Calculated properties

Compound & Symmetry & Functional & Input bandgap (HSE06+SOC) [eV] \\
\hline
As2S3 & Pnma & r2SCAN's bands fitted to HSE06's (with spin-orbit coupling) & 1.76 \\
Hg2GeSe4 & I-4 & r2SCAN's bands fitted to HSE06's (with spin-orbit coupling) & 1.13 \\